Formula; Symmetry; System; Method; Remark; Result
HfN; Fm-3m; point defect Cl_i, Cl on the N site with the host atom pushed off it, p(HCl) = p(H2) = 1 bar, assuming no compound formation; PBEsol on rescaled r2SCAN geometries; "not checked against measurements; the small cell strains the interstitial, raising its energy"; "log10 of the chlorine solubility (atoms per host atom) at 100 °C -118.7; log10 of the chlorine solubility (atoms per host atom) at 400 °C -68.0; log10 of the chlorine solubility (atoms per host atom) at 800 °C -44.4"
AlN; -; nearest-neighbor Hf_Al–N_i pair, charge 0, atom: Al with 5 N at 1.90 to 1.93 Å, 1.9 Å from the defect; PBEsol ΔSCF on r2SCAN geometries; such values missed their lab check, which had only other elements; Al 2p BE shift vs. pristine crystal -0.19 eV
Si; -; nearest-neighbor Au_Si–Bi_Si pair, M_tot = 3 μ_B at q = +1, M_tot = 2 μ_B at q = 0, metastable state at q = 0; HSE06 + one-dimensional multiphonon theory; "the spin is unsure; such values missed their lab check badly, and real capture can be far faster"; "hole capture cross section by direct multiphonon emission at 300 K for the defect in charge state 0 3.1e-15 cm²; hole capture cross section by direct multiphonon emission at 150 K for the defect in charge state 0 1.1e-15 cm²; hole capture cross section by direct multiphonon emission at 450 K for the defect in charge state 0 4.2e-15 cm²; hole capture coefficient C_p at 300 K by direct multiphonon capture, initial charge state 0 4.8e-08 cm³/s; E_a of the hole-capture cross-section σ_p(T) around 300 K (initial charge state q = 0) 0.03 eV"
amorphous Ga-Zn-O with Ga:Zn = 1:1; -; "O atom (bonded to 2 Ga and 1 Zn; 2.92 Å from the defect) at an O vacancy (charge 0; the missing O was bonded to 3 Ga; nearest metals Ga at 1.6 Å, Ga at 1.7 Å, Ga at 2.4 Å, Zn at 3.0 Å and Zn at 3.4 Å)"; r2SCAN; "such values missed their lab check; a learned potential made the glass; the sign means little, as η is near 1"; "¹⁷O quadrupolar coupling constant C_Q -5.16 MHz; η (EFG) 0.97"
monoclinic HfO2; P21/c; nearest-neighbor Zr_Hf–Cu_i pair, charge +2, spin 1/2, about C1 symmetry, nucleus: Hf with 7 O at 2.04 to 2.23 Å and 1 Cu at 2.55 Å, 2.55 Å from the atom with the most spin, the lower in isotropic coupling's size of 2 such; r2SCAN on HSE06 geometries; "hardly checked against measurements for such a metal; the isotropic part lacks core polarization"; "¹⁷⁷Hf Fermi contact hyperfine interaction -5.86 MHz; ¹⁷⁷Hf anisotropic hyperfine parameter b (A∥ = a + 2b) -0.32 MHz"
low-cristobalite SiO2(101) (single-silanol coverage: 4.9 nm⁻²); -; gain peak (mostly the O-H stretch of weakly hydrogen-bonded OH bonded to Si) in the infrared difference spectrum (after less before, reacting groups only, field normal to the surface, 20 cm-1 line width) of the step O-HfCl3* + O → O-HfOCl2* + Cl (earlier: HfCl4 binds at O-H and loses Cl as HCl), 1.6 nm² per periodic cell; r2SCAN+rVV10; "not checked against measurements; the product may have lower forms"; IR band strength gained per cell, quoted for a single line with the same peak height 13 km/mol
A-type La2O3; -; nearest-neighbor F_O–Hf_La pair, charge -1, spin 1/2, on the O site with 6 La at a mean 2.73 Å, about C1 symmetry, nucleus: F with 5 La at 2.59 to 2.95 Å and 2 O at 2.92 to 2.97 Å, part of the defect, 2.76 Å from the atom with the most spin; HSE06; the cell is far too small for this state; net unpaired spin inside the atomic Voronoi polyhedron 0.002 electrons
AlSb; -; point defect Cl_Sb, neutral charge state, relaxed off-site Cl, interstitial-vacancy-like configuration; r2SCAN; -; "minimum principal value of the onsite force-constant tensor Φ_ii of the chlorine atom 1.0 eV/Å²; intermediate principal on-site spring constant k_mid of chlorine 2.9 eV/Å²; maximum principal value of the onsite force-constant tensor Φ_ii of the chlorine atom 4.5 eV/Å²"
bare monoclinic-phase ZrO2 (-111) substrate; -; intact adsorbed ZnEt2, adsorbate coverage of 0.75 per nm²; r2SCAN on r2SCAN+rVV10 geometries; -; change in vacuum level on adsorption (after minus before) -0.21 eV
silyl-transfer reaction Co(CH2CHCH2)(CO)3 + SiHCl3 → Co(SiCl3)(CO)3 + CH3CHCH2 in the gas phase; -; -; ωB97X-D3(BJ); an atom bridges the metal and another atom in the product; "newly formed Co–Si bond distance in product 1 2.15 angstrom; Mayer bond index for the Co-Si bond formed in the first product 0.94; q_Hirshfeld(Co) in product 1 -0.11 e"
SiH3N(CH3)2 adsorbed on Ni/Si-terminated NiSi(111) precovered with 1.3 iPr-amd per nm²; -; 1.54 nm² cell, iPr-amd: N,N'-diisopropylacetamidinate; optB88-vdW//rev-vdW-DF2; "the same calculation in rev-vdW-DF2 missed its lab check on clean surfaces; an adsorbed state may be short-lived"; chemisorption or physisorption energy (negative if bound) -0.70 eV
BN; F-43m; F on N's site, neutral; HSE06 (partly with r2SCAN force constants) + T-matrix; "not checked against measurements; from a small supercell, whose images affect the defect strongly; rough, as a distortion around the defect is nearly unstable"; lowest phonon resonance frequency (sharp or broad resonance) in the scattering phase shifts 4.8 THz
N adatom on Rh(111) precovered with 9.9 CO per nm²; -; slab cell with a surface area of 1.01 nm²; rev-vdW-DF2; -; "net atoms-in-molecules (AIM) charge of the adsorbate -0.64 e; adsorbate-induced work function change -0.12 eV; ω_max of the adsorbate (harmonic) 534 1/cm"
Pt(MeCp)Me3 adsorbed on bare Ru(0001); -; coverage 0.99 per nm², intact; vdW-DF2; "the same calculation in r2SCAN+rVV10 missed its lab check; partly dissociated, with a bond stretched by over 18%; at best metastable, as a reacted form is lower in r2SCAN+rVV10"; E_slab+ads − E_slab − E_ads,free -0.90 eV
Sn-doped polar orthorhombic Hf0.5Zr0.5O2 (Pca2₁) with Sn on 6.25% of cation sites; -; single-domain (111) epitaxial film at -2% in-plane biaxial strain, single Hf15Zr15Sn2O64 SQS, 1 ∥ long axis, 3 ∥ polarization defined relative to the fluorite phase; LDA; not checked against measurements; effective piezoelectric coefficient d33,f of a clamped film along the film normal -2.75 pm/V
reconstructed β-Si3N4(0001) surface, free of adsorbates; -; one impact of a neutral 25 eV O atom, perpendicular impact, aimed 1.78 Å laterally from a N atom lying 0.8 Å beneath the top and 0.46 Å from a Si atom 1.9 Å beneath the top, 0 K slab; PBEsol on r2SCAN geometries; "not checked against measurements; one trajectory, not a mean"; lasting ΔE: relaxed slab with O and whatever it lost, at rest, minus pristine slab and free O -4.94 eV